Calculated properties

| Formula | Symmetry | Case | Method | Remark | Result |
|---|---|---|---|---|---|
| amorphous In-Ga oxide (In:Ga = 1:2) | - | O atom (bonded to 1 In and 2 Ga; 2.38 Å from the defect) at interstitial H (charge +1; as a hydroxyl; nearest metals Ga at 2.3 Å, Ga at 2.4 Å, In at 2.8 Å, Ga at 3.0 Å and Ga at 3.0 Å) | LAK on r2SCAN geometries | such values missed their lab check; a learned potential made the glass | ¹⁷O C_Q 4.52 MHz |
| rhombohedral lithium niobate | R3c | calcium atom occupying a niobium lattice site (CaNb) | DD-RSH-CAM | - | charge-state transition level (+1/-3) referenced to the VBM 2.50 eV; charge-state transition level (+1/-3) under the CBM 3.69 eV |
| β-Si3N4(0001) with Cl and NH coverages of 6.0 and 6.0 nm⁻² | - | etch step (*N)2(*NH)SiCl + HCl(g) → (*N)(*NH)SiCl2 + *NH (HCl breaking the Si-N back bond (to *N)), cell area 1.50 nm² | r2SCAN+rVV10 | the product is barely a minimum | Δμz per cell (surface with adsorbed products − initial surface, z pointing out of the surface) -0.15 e Å |
| OH-terminated β-Ga2O3(010) with 5.8 terminal OH/nm² plus 5.8 bridging OH/nm² | - | reaction O-H* + AlMe3 → O-AlMe2* + CH4 (first ligand exchange), 1.37 nm² supercell | transition-state theory on ωB97M-V//r2SCAN+rVV10 | r2SCAN+rVV10 missed its lab check on barriers | log10 k_ads→TS (k in s⁻¹) at 100 °C 5.1; log10 k_ads→TS (k in s⁻¹) at 200 °C 6.8; log10 k_ads→TS (k in s⁻¹) at 300 °C 7.9; log10 k_ads→TS (k in s⁻¹) at 400 °C 8.7 |
| amorphous indium gallium zinc oxide with an atomic ratio of In:Ga:Zn = 3:2:1 | - | O atom (bonded to 2 In, 1 Ga and 1 Zn; 2.84 Å from the defect) at interstitial H (charge +1; as a hydroxyl; nearest metals Ga at 2.4 Å, In at 2.6 Å, Ga at 2.7 Å, Ga at 3.1 Å and Ga at 3.2 Å) | DFT-r2SCAN | such values missed their lab check; a learned potential made the glass; includes a lasting rearrangement of the glass | ¹⁷O C_Q -2.49 MHz; quadrupole asymmetry parameter η 0.89 |
| H_Pt defect 1.0 Å beneath the Si-terminated (011) surface of PtSi | - | b < a < c setting, H off-centre in the vacancy, vacancy formation included | rev-vdW-DF2 | this method missed its lab check on pure metals; metastable, as the impurity lies lower away from the site | E_f(H_Pt) with μ_H = ½ E(H2, g) and μ_Pt from bulk Pt 1.80 eV; energy change on moving the impurity to this site from an equivalent site 4.0 Å below the surface -0.39 eV |
| bare Mo(110) | - | surface Mo atom (bonded to 10 Mo, and to S of the adsorbate; level with the adsorbate-free surface's top heavy atom; one of 4 alike) beside adsorbed atomic S, coverage 0.89 per nm² | r2SCAN ΔSCF on r2SCAN+rVV10 geometries | - | Mo 3d5/2 binding energy (referenced to the Fermi level, calibrated to one measured line) 227.82 eV; Mo 3d5/2 CLS relative to the substrate component -0.08 eV; initial-state Mo 3d5/2 chemical shift referenced to the substrate signal 0.03 eV; screening component of the substrate-referenced molybdenum 3d5/2 binding-energy shift -0.11 eV |
| an O vacancy near the interface of SiO2 on GaN(1-100) | - | 1.5 Å into the amorphous SiO2 from interface 1, at a site bonded to 2 Si, Fermi level at the VBM of GaN, against O2 molecules | DFT-r2SCAN | one site in one model; not checked against measurements | ΔEf, charge state 0 5.28 eV |